Simulation summary

gas-phase reaction Li(EtCp) → Li + EtCp by a collision-limit estimate on ωB97M-V//PBE0-D3(BJ) (remark: not checked against measurements) -> upper bound on log10(k∞/s⁻¹) at 200 °C -21.2, upper bound on log10(k∞/s⁻¹) at 300 °C -14.5, upper bound on log10(k∞/s⁻¹) at 400 °C -9.7
hydrogenated amorphous silicon carbonitride (SiCN:H) with 39% H (modelled as Si36N22C28H54), reaction Si-H + H2O → Si-OH + H2 of one molecule with one Si-H bond, at one 1.49 Å bond picked for a low transition state, with the attacked Si bonded to 1 H, 2 N and 1 C, and the leaving H to 1 Si, at the transition state by r2SCAN+rVV10 (remark: the glass is a bond-switching model; other bonds change too) -> d(Si–H) between the attacked and leaving atoms 2.54 Å, r(Si_attacked–O_molecule) 2.69 Å, separation between the incoming molecule's O and the transferred H 2.13 Å, H–H distance between the leaving and transferred atoms 0.76 Å
non-crystalline In–Ga–Zn oxide with [In]:[Ga]:[Zn] = 4:1:1, O atom (neighbours In at 2.09 Å (which has 4 O), Zn at 2.22 Å (5 O), In at 2.22 Å (5 O), In at 2.28 Å (6 O)), defect-free, quenched sample 4 by HSE06 ΔSCF on r2SCAN geometries (remark: not checked against measurements; a learned potential made the glass) -> ΔBE(O 1s) relative to the O mean in the defect-free film 0.42 eV
alpha-Al₂O₃ (space group R-3c, No. 167), N_O–N_O complex, charge +2, C1 symmetry, atom: the other of the defect's two N, with 1 N and 3 Al as neighbours by DFT (r2SCAN) -> largest eigenvalue of the on-site force-constant matrix (all other atoms held fixed) 49.1 eV/Å², self-force constant along the middle principal axis with the rest of the lattice frozen 16.2 eV/Å², on-site IFC (softest axis, other atoms fixed) 11.1 eV/Å²
a-InGaZnO₄ model prepared by cooling at 3 K/ps, O atom (neighbours Ga at 1.88 Å (which has 4 O), Ga at 1.90 Å (4 O), In at 2.24 Å (5 O), Zn at 2.45 Å (5 O)), defect-free, quenched sample 1, 1 eV broadening, energy scale calibrated to ZnO's measured peak by LAK with a full core hole on r2SCAN geometries (remark: not checked against measurements; a learned potential made the glass) -> absolute height of the 1st of 2 peaks in the oxygen K-edge absorption spectrum 1.09 Mb, O K-edge absorption cross section at the 2nd of 2 peaks 0.44 Mb
hcp Co (space group P63/mmc), Ta on Co's site by RPBE (remark: this method missed its lab check) -> isotropic elastic dipole (positive for lattice expansion) 7.3 eV
amorphous SiO2 with 4.1 OH per nm², reaction O-[C3H9Si]* + Ir(acac)3 → O-Ir(acac)2* + [C3H9Si]acac (Ir(acac)3 = tris(acetylacetonato)iridium) at a full inhibitor layer of (dimethylamino)trimethylsilane (bound by SiMe3(NMe2) + H* → SiC3H9* + C2H7N; 2.8 per nm²), less one molecule per cell,, 1.45 nm² cell, gas at 10 Pa by transition-state theory on ωB97M-V//r2SCAN+rVV10 (remark: not checked against measurements; a higher saddle may lie on the way; one patch of a glass that a learned potential made; the slab has a lower form; with estimated vibrations) -> log10 of the net rate per site in s⁻¹ at 150 °C, ignoring competing reactions -27.9, log10 of the net rate per site in s⁻¹ at 250 °C, ignoring competing reactions -23.4, log10 of the net rate per site in s⁻¹ at 350 °C, ignoring competing reactions -20.4
dissociation step *Al(C₂H₅)F₂ → *AlF₂ + *C₂H₅ on the (110) facet of RhAl terminated by both Al and Rh by harmonic transition-state theory on optB88-vdW//rev-vdW-DF2 (remark: the same calculation in rev-vdW-DF2 missed its lab check on barriers) -> log10 of the forward rate constant in s⁻¹ at 200 °C 3.8, log10 of the forward rate constant in s⁻¹ at 300 °C 5.2, log10 of the forward rate constant in s⁻¹ at 400 °C 6.3, log10 of the reverse rate coefficient in s⁻¹ per surface site at 300 °C, for unit coverages of the reacting species 6.3, log10 of the reactive sticking coefficient at 300 °C 0.0